{"compound": "surface reaction Al(CH₃)₃(ads) + TaF₅(ads) → Al(CH₃)₃F(ads) + TaF₄(ads) on Al-terminated Al₃Ta(110)", "method": "optB88-vdW//rev-vdW-DF2", "remark": "this method puts whole depositions too far uphill", "reaction energy E_rxn, non-interacting separate adsorbates [eV]": -0.23}
{"compound": "the reaction MoO2NCl* → MoO2N* + Cl* on Mo/N-terminated β-Mo2N(001)", "method": "optB88-vdW//rev-vdW-DF2", "remark": "this method puts whole depositions too far uphill", "reaction energy E_rxn, non-interacting separate adsorbates [eV]": -0.19}
{"compound": "reaction Mo(CH2CHCH2)Cp(CO)2* → Mo(CH2CHCH2)(CO)2* + (Cp)* on Mo(110)", "method": "rev-vdW-DF2", "remark": "this method puts whole depositions too far uphill", "reaction energy E_rxn, non-interacting separate adsorbates [eV]": -0.56}
{"compound": "amorphous Si3N4 with 4.3 F and 4.3 NH per nm²", "system": "reaction F* + Hf(NMe2)4 → NMe2* + HfF(NMe2)3 (Hf(NMe2)4 = tetrakis(dimethylamido)hafnium), 1.16 nm² cell", "method": "ωB97M-V//r2SCAN+rVV10", "remark": "not checked against measurements; its edge-sharing tetrahedra may be unusually reactive; one patch of a glass that a learned potential made; the slab has a lower form", "E(separated products) − E(separated reactants) [eV]": -0.51}
{"compound": "fluorinated rutile GeO2(110), with 5.6 terminal F and 5.6 bridging F per nm²", "system": "etch step *GeF2 + HF(g) → *GeF2-F + H (on 1 O) (HF splitting its H-F bond), at a site with one Ge that starts bonded to O at 1.84, O at 1.84, O at 1.86, O at 1.86, F at 1.92 and F at 1.92 Å, 1.07 nm² cell", "method": "RPBE//r2SCAN+rVV10", "remark": "not checked against measurements; other bonds change too; sensitive to the slab's thickness; the product isn't quite the equation's", "relative energy of the product (separated reactants = 0) [eV]": 2.11}
{"compound": "reaction SiC* → C* + Si* on Ru/Si-terminated CsCl-type RuSi(110)", "method": "r2SCAN+rVV10//rev-vdW-DF2", "remark": "not checked against measurements", "reaction energy E_rxn, non-interacting separate adsorbates [eV]": 0.17}
{"compound": "Ru (0001), bare", "system": "reaction [C2H5O]* + Ru(dmbd)(CO)3 → [C2H5O]Ru(dmbd)(CO)2* + CO (Ru(dmbd)(CO)3 = tricarbonyl(2,3-dimethylbutadiene)ruthenium) at a full inhibitor layer of ethanol (bound by EtOH → C2H5O* + ½ H2; 5.7 per nm²), 1.57 nm² cell", "method": "rev-vdW-DF2//r2SCAN+rVV10", "remark": "not checked against measurements; other bonds change too; the separated products may be too high", "E(separated products) − E(separated reactants) [eV]": 1.42}
{"compound": "methylated amorphous SiO2 (a model of SiOCH), with 2.8 Si-CH3 and 1.4 OH per nm², carrying the product of Ru(chd)(CO)3 → Ru(chd)(CO)2* + CO", "system": "reaction Ru(chd)(CO)2* + H2 → Ru(chd)(CO)(H2)* + CO, 1.45 nm² cell", "method": "HSE06-D3(BJ)//r2SCAN+rVV10", "remark": "not checked against measurements; one patch of a glass that a learned potential made; the slab may have a lower form", "reaction energy from the separated reactants to the adsorbed products [eV]": 1.14, "E(separated products) − E(separated reactants) [eV]": 1.30, "gaseous product desorption energy [eV]": 0.16}